At the DFT-PBEsol level, Mo:ZrO2, monoclinic P21/c, with Mo on 6.25% and compensating vacancies on 3.12% of the cation sites (stress-free, one quasi-random Zr29Mo2O64 cell) shows a ⟨ε^S⟩, static relative permittivity of 21.7, a lowest principal static dielectric constant at constant strain of 18.5, a second-largest principal static permittivity at constant strain of 22.9 and a largest eigenvalue of the static dielectric tensor at fixed strain of 23.8.
At the hybrid DFT (HSE06) level, cation-codoped polar orthorhombic ZrO2 containing Ca (3.12% of cation sites) and Mo (3.12% of cation sites) (stress-free, one quasi-random Zr30CaMoO64 cell) shows a ⟨ε^S⟩, static relative permittivity of 26.7, a static dielectric tensor component ε11 at fixed strain, with 1 along the long axis a of 21.6, a constant-strain static dielectric constant, b-axis component of 28.7 and a static dielectric tensor component ε33 at fixed strain, with 3 along the polar axis c of 29.7.